Task: estimate the r2SCAN+rVV10 result for the (001) facet of monoclinic CuInMg2Se4 in No. 8 (Mg-terminated, with Se beneath, from the bulk band edges).
Answer: ionization potential (IP) 4.35 eV

Task: estimate the r2SCAN with HSE06 band edges result for a vacancy on the Sc sublattice in orthorhombic CaO4Sc2 in No. 63 (at the chemical potential limit most favorable to the defect) (remark: further charges may be stable).
Answer: E_form (E_F at midgap) 2.28 eV

Task: estimate the r2SCAN+U result for a random alloy of LaNi0.5Fe0.5O3 in R-3c (remark: The cell didn't keep the structure that is given, since the atoms of one kind of site moved 0.15 Å together, so its values are those of a distorted form; One of its two starts of the spins gave no result, and may have been far lower, so its energies are only upper limits).
Answer: mean bond length d_av(Ni–O) 1.98 Å and mean bond length d_av(Fe–O) 1.97 Å

Q: What does r2SCAN give for the (011) surface of SrBON in P21/c (ending in SrN over SrO, from the bulk band edges)?
A: The electron affinity χ is -0.12 eV.

Q: What does r2SCAN with HSE06 band edges give for a Ca interstitial in monoclinic Ca4O9Ta2 in No. 14 (remark: further charges may be stable)?
A: The PL band width W(300 K) for hole capture by the +1 state is 0.68 eV.

Task: estimate the r2SCAN result for a neutral vacancy on the P sublattice in monoclinic Mg2O7PV in No. 8 (μ_P at the P-rich limit).
Answer: formation energy of the unrelaxed defect 17.03 eV and net magnetic moment change Δμ 1 μB

Task: estimate the r2SCAN with HSE06 band edges result for F at the Te position in marcasite-type RuTe2 in No. 58 (at the chemical potential limit most favorable to the defect).
Answer: E_form (E_F at midgap) 2.04 eV

Q: What does r2SCAN with HSE06 band edges give for N at the O position in monoclinic Ca3Hf4O12Sr in No. 6 (2c position, (x, y, z) = (0.69, 0.31, 0.66)) (remark: further charges may be stable)?
A: The number of unpaired spins in charge state +3 is 2, the number of unpaired spins in charge state +2 is 1, the number of unpaired spins in charge state +1 is 2, the number of unpaired spins in charge state 0 is 1 and the number of unpaired spins in charge state -1 is 0.00.